| Compound | Space group | System | Functional | Electronic band gap used (HSE06 hybrid functional, spin-orbit effects included) [eV] |
|---|---|---|---|---|
| hexagonal AlSe | P63/mmc | temperature: 600, bands: hse06, carriers: holes, doping: 19 | r2SCAN's bands fitted to HSE06's (with spin-orbit coupling) | 1.78 |